Task: estimate the HSE result for magnesium replacing thulium (Mg_Tm) in O2RbTm (space group #166) (remark: further charges may be stable; 4f levels left out).
Answer: (-1/+1) level relative to the valence band maximum 0.81 eV and (-1/+1) level's depth below the conduction band minimum 4.35 eV

Q: What does r²SCAN give for the (01-12) face of skutterudite Ge3Rh2Se3 (outermost layer 2 Ge, subsurface 2 Se)?
A: The vacuum work function is 4.7 eV.

Q: What does HSE give for H2O12Si4Zn3 (space group #2)?
A: The calculated monolayer bandgap E_g is 5.99 eV.

Task: estimate the HSE result for interstitial H in MgGeP2 (space group I-42d).
Answer: (-1/+1) level relative to the valence band maximum 1.56 eV and (-1/+1) level's depth below the conduction band minimum 0.55 eV

Task: estimate the r²SCAN result for the (111) surface of C15 ZrCo2 (space group Fd-3m) (ending in half a plane of Zr over 3 Co).
Answer: vacuum work function 3.3 eV

Task: estimate the r2SCAN+rVV10 result for the (20-1) face of Mg(ClO4)2·2H2O (space group #12) (outermost layer 2 H, subsurface O).
Answer: surface relaxation Δz of the outer H atoms (relative to the slab center, outward positive) -0.50 angstrom

Q: What does r²SCAN give for the (001) surface of K3Cu2F7 (space group I4/mmm) (ending in F over K)?
A: The direction-averaged surface stress (tensile positive) is 0.3 N/m.

Task: estimate the r²SCAN result for the (-113) face of Ba4N4Zr (space group #2) (outermost layer BaN, subsurface Ba2ZrN2, BaN and BaN).
Answer: surface relaxation Δz of the outer Ba atoms (relative to the slab center, outward positive) -0.26 angstrom and surface relaxation Δz of the outer N atoms (relative to the slab center, outward positive) -0.59 angstrom